First-principles data

AlNi2Mo (110) surface in P4/mmm, 3.8 Å film; PBEsol; work function: 4.49 eV